DFT results

HSE predicts that NpTl2I2Br4 (space group C2/m) has a calculated E_g of 2.55 eV. HSE gives RbCuPu2S4 (space group Cmcm) a calculated E_g of 1.52 eV. HSE predicts that Bi3LuO4Cl4 (space group Amm2) has a calculated E_g of 3.85 eV. HSE gives Gd2MnSbO7 (space group Imma) a calculated E_g of 1.69 eV. HSE gives OsSr2CsO5 (space group Immm) a calculated E_g of 2.57 eV. HSE predicts that Tl2Pa3Se8 (space group C2/m) has a calculated E_g of 0.39 eV. r²SCAN gives ZnAu5Cu4 (space group P4/mmm) a calculated E_g of 0.00 eV. HSE gives AuAsTe4 (space group C2/m) a calculated E_g of 0.00 eV. HSE predicts that ZrCu2S3 (space group C2/m) has a calculated E_g of 1.39 eV. r²SCAN predicts that CuRu3Sc4 (space group P4/mmm) has a calculated E_g of 0.00 eV. HSE predicts that PbYbBr4 (space group P2/m) has a calculated E_g of 2.27 eV. r²SCAN predicts that Al12Ru4Y3 (space group P6_3/mmc) has a calculated E_g of 0.00 eV. HSE predicts that Bi2Rh2TiZr (space group Pm) has a calculated E_g of 1.29 eV. HSE predicts that SrH4P2O8 (space group P1) has a calculated E_g of 7.61 eV. HSE gives Rb2Te2Se3 (space group C2/m) a calculated E_g of 0.00 eV. HSE gives FrNaCdS2 (space group I-4m2) a calculated E_g of 2.57 eV. r²SCAN+rVV10 predicts that PaNiKTe3 (space group P2_1/m) has a calculated E_g of 0.00 eV. HSE gives C20H14F2O3 (space group P-1) a calculated E_g of 3.95 eV. r²SCAN gives AlTa8 (space group I4/mmm) a calculated E_g of 0.00 eV. HSE gives PtFeO4 (space group I4_1md) a calculated E_g of 0.00 eV. HSE predicts that Cs3CeNp3S8 (space group R-3m) has a calculated E_g of 0.00 eV. r²SCAN predicts that Ir3NiSc2Si4 (space group P-4m2) has a calculated E_g of 0.00 eV. r²SCAN gives Al2Fe2La2C (space group C2/m) a calculated E_g of 0.00 eV. r²SCAN+rVV10 predicts that Cd2ZrF8·6H2O (space group C2/c) has a calculated E_g of 5.27 eV. r²SCAN gives Rh3Co2 (space group Immm) a calculated E_g of 0.00 eV. GW (G0W0 from HSE06) gives MoV3O6 (space group R3) a calculated E_g of 2.07 eV. HSE gives CrNaP2S6 (space group P2_1/c) a calculated E_g of 2.86 eV. GW (G0W0 from r²SCAN) predicts that sodium hydrogen selenate (space group P2_1/c) has a calculated E_g of 7.72 eV. r²SCAN predicts that Al3Cu2FeZrHf2 (space group Amm2) has a calculated E_g of 0.00 eV. r²SCAN predicts that Al2RuHf6 (space group P-62m) has a calculated E_g of 0.00 eV. HSE predicts that C4H2CuN2O2 (space group C2/c) has a calculated E_g of 3.77 eV. HSE predicts that AgBe2Cl6 (space group C2/c) has a calculated E_g of 0.00 eV.